At the r2SCAN level, the titanium aluminum hydride Ti₃AlH in Pm3̄m (treated as non-magnetic) shows a mass density of 4.24 g/cc, an energy of cohesion of 4.40 eV per atom and a N(EF) of 0.797 per eV per atom. At the r2SCAN level, Zr48CrSi15 in P1 shows a mass density of 6.07 g/cc, a decomposition energy (negative if stable) of 39 meV per atom, an energy of cohesion of 5.96 eV per atom and a N(EF) of 0.94 per eV per atom. At the r²SCAN+rVV10 level, the barium indium nitride Ba₃InN in C2/m shows a ΔHf of -0.63 eV per atom. At the HSE06 level, the rubidium gallium oxide RbGaO₂ in Pbca shows a magnetization M of 0.00 μB/atom. According to r²SCAN+rVV10, intermetallic YPdZn in Pnma has a G of 26 GPa and a Young modulus of 72 GPa. At the r2SCAN level, the iron tin silicide Fe₆₄SnSi₆₃ in Pm3̄m shows a mass density of 6.95 g/cc, a decomposition energy (negative if stable) of 30 meV per atom, an energy of cohesion of 4.90 eV per atom and a N(EF) of 0.14 per eV per atom. At the r2SCAN level, intermetallic Fe₃CoAl₄ in P4/mmm (treated as non-magnetic) shows a mass density of 6.09 g/cc, an energy of cohesion of 4.33 eV per atom and a N(EF) of 1.113 per eV per atom. According to r2SCAN, intermetallic YFeAl in Imma has a G of 54 GPa and a Young modulus of 134 GPa.